thermal ALD of Ru on Ru(0001) from Ru(PhEt)(chd), then HCOOH (doses: 10 Pa for 2 s then 100 Pa for 10 s, with 5 s purges, PhEt: ethylbenzene, chd: 1,3-cyclohexadiene) was studied in a mean-field microkinetic model on r2SCAN+rVV10//rev-vdW-DF2 (worse than guessing on published processes) (remark: this model missed its lab check; the model has no sink for the precursor's carbon, so any that stays limits growth; no growth of Ru, with solid C favoured; that may be false, as this functional puts deposition too far uphill; a gap in growth may be false, as a full layer can jam in the model), where its net number of Ru atoms deposited per unit area per cycle at 200 °C equals 0.00 atoms/nm² and its net number of Ru atoms deposited per unit area per cycle at 300 °C equals 0.00 atoms/nm².